DFT results

| crystal | space group | theory | volume [Å3/atom] |
|---|---|---|---|
| ScZr₃Sb₂P₂ | Cm | PET-OMAD-S (machine-learned potential) | 20.7 |